* trigonal SnHf2SSe5 in P3m1, +0.8% uniaxial strain along [11-20]: r2SCAN+D3(BJ) average Poisson strain -0.167 %
* Sc2ZrN3 in Immm, -1.5% uniaxial strain along [010], other dimensions held: SevenNet-l3i5 (machine-learned potential) (remark: without LO-TO splitting) highest phonon wavenumber at q = 0 (without LO–TO splitting) 537 1/cm
* orthorhombic Au2Sr2AsPO8 in Amm2: mBEEF mean atomic volume 15.1 Å³/atom
* SrSb2SnO6 in R3, +3% uniaxial strain along [0001]: DFT-r2SCAN (remark: doubtful) total (electronic + ionic) dielectric constant 6.9
* rhombohedral Ga2MgSr in R3m: DFT-PBEsol E_f -0.25 eV/atom
* orthorhombic HgCu2SiSe2Te2 in Fmm2: DFT-PBEsol Debye temperature from elastic constants 216.2 K
* tetragonal MgSr2BN3 in P4/mmm: DFT-PBEsol elastic tensor component C13 63.26 GPa, elastic tensor component C33 88.25 GPa, elastic tensor component C44 10.86 GPa, Voigt-Reuss-Hill Poisson ratio ν_VRH 0.360, polycrystalline P-wave velocity 5.376 km s⁻¹, polycrystalline transverse sound velocity 2.516 km s⁻¹
* orthorhombic MnFe3B2 in Fmm2: HISS electronic density of states near the Fermi level (within about 0.2 eV) 0.255 states/eV per atom, spin polarization near the Fermi level -15.72 %, highest spin magnetic moment among all atomic sites 3.679 μ_B
* rhombohedral InHfTe2 in R-3m: DFT-r2SCAN calculated band gap 0.00 eV
* tetragonal AlAgHg2Te4 in I-42m: PET-OMAD-S (machine-learned potential) GH 14.47 GPa, VRH Young's modulus 39.15 GPa, elastic tensor component C11 56.86 GPa, elastic tensor component C12 39.13 GPa, elastic tensor component C13 38.15 GPa, elastic tensor component C33 53.72 GPa
* CdSnTeO6 in P312: DFT-HSE06 lowest q = 0 optical phonon frequency ν_opt (minus sign if imaginary) 112.5 1/cm
* tetragonal ordered Ba2Sb0.5P0.5 in P4/mmm: DFT-PBEsol intrinsic resistivity at 300 K 70.7 uOhm cm